Simulation summary

[r2SCAN+D3(BJ)] SeOCl2 (P21/m), at 1 GPa: onset of strong absorption (10 per μm) = 3.565 eV, reflectance at 589 nm = 14.83 %, refractive index at 589 nm = 2.252, extinction coefficient at 589 nm = 0.000, refractive index at 193 nm = 1.245, extinction coefficient at 193 nm = 0.587
[LDA (VWN)] 3R-MoSe2 (R3m), +2% uniaxial strain along [0001], other dimensions held: mean electron effective mass = 0.58 m_e; vs experiment: MoSe2 (P63/mmc): electron mass = 0.8 m_e (monolayer)